DFT results

Crystal; System; Functional; Remark; Quadrupole coupling C_Q of ⁷¹Ga [MHz]; Field-gradient asymmetry η
underdense amorphous InGaZnO4 of density 5.53 g/cm³; "Ga atom (neighbours O at 1.80, 1.82 and 1.84 Å; H at 1.63 Å; nearest metal Zn at 2.93 Å; 1.58 Å from the defect) at an O vacancy holding one H (charge -1; as H on metal; the missing O was bonded to 1 In and 2 Ga; nearest metals Ga at 1.6 Å, In at 2.1 Å, Ga at 2.5 Å, Zn at 3.4 Å and In at 3.5 Å)"; LAK on r2SCAN geometries; "such values missed their lab check; a learned potential made the glass; metals trap two of the electrons, and in HSE06 such forms are almost never as stable as charge +1; includes a lasting rearrangement of the glass"; -15.5; 0.83